Computed values

crystal & system & functional & remark & log10(θ) at adsorption-desorption equilibrium for the intact molecule, 250 °C, reactions ignored \\
\hline
a-SiO$_{2}$ slab with 4.1 surface OH per nm² & (dimethylamino)dimethyl(octyl)silane adsorbed, 2.90 nm² surface unit cell, gas-phase pressure of 10 Pa & transition-state theory on rev-vdW-DF2//r2SCAN+rVV10 & not checked against measurements; crowded by its periodic images; one patch of a glass that a learned potential made; the slab has a lower form & -4.1 \\
pristine Mo(110) & Mo(CO)6 adsorbed on a full inhibitor layer of methanethiol (bound by MeSH → CH3S* + ½ H2; 7.8 per nm²), less one molecule per cell,, 1.54 nm² surface unit cell, gas-phase pressure of 10 Pa & transition-state theory on r2SCAN+rVV10 & not checked against measurements; with estimated vibrations & -8.7 \\
wurtzite-type CoO(0001) surface with a bridging OH coverage of 5.7 nm⁻² (model of the native oxide of Co) & HfCl4 adsorbed on a full inhibitor layer of aniline (bound by aniline + OH* → C6H6N* + H2O; 3.6 per nm²), less one molecule per cell,, 1.40 nm² surface unit cell, gas-phase pressure of 10 Pa & transition-state theory on rev-vdW-DF2//r2SCAN+rVV10 & not checked against measurements; this method nearly closes the oxide's gap; with estimated vibrations & 0.0 \\
unpassivated, adsorbate-free p(2x2) Si$_{0.5}$Ge$_{0.5}$(100) with buckled surface dimers & AsH3 adsorbed, 1.22 nm² surface unit cell, gas-phase pressure of 10 Pa & transition-state theory on optB88-vdW//r2SCAN+rVV10 & not checked against measurements; one random arrangement of the alloy & -4.6 \\
pristine W(110) & isopropoxodimethylaluminium adsorbed on a full inhibitor layer of (dimethylamino)trimethylsilane (bound by SiMe3(NMe2) → SiC5H14N* + ½ H2; 2.0 per nm²), less one molecule per cell,, 1.48 nm² surface unit cell, gas-phase pressure of 10 Pa & transition-state theory on r2SCAN+rVV10 & not checked against measurements; with estimated vibrations & 0.0 \\
a-HfO$_{2}$ slab with 6.7 surface OH per nm² & (cyclopentadienyl)tris(dimethylamido)hafnium adsorbed on a full inhibitor layer of trichloro(propyl)silane (bound by Si(nPr)Cl3 + H* → SiC3H7Cl2* + HCl; 2.5 per nm²), 1.19 nm² surface unit cell, gas-phase pressure of 10 Pa & transition-state theory on optB88-vdW//r2SCAN+rVV10 & not checked against measurements; one patch of a glass that a learned potential made; with estimated vibrations & -5.7 \\
Si(100)-(2×1), with one H on each dimer atom & SiH2I2 adsorbed, 1.18 nm² cell, gas at 10 Pa & transition-state theory on ωB97M-V//r2SCAN+rVV10 & not checked against measurements & -9.0 \\
amorphous Si$_{3}$N$_{4}$, surface groups: 4.3 NH$_{2}$/nm² + 4.3 NH/nm² & (2,4-dimethylpentadienyl)(ethylcyclopentadienyl)ruthenium adsorbed, 1.16 nm² surface unit cell, gas-phase pressure of 10 Pa & transition-state theory on optB88-vdW//r2SCAN+rVV10 & not checked against measurements; one patch of a glass that a learned potential made; the slab has a lower form & -4.3 \\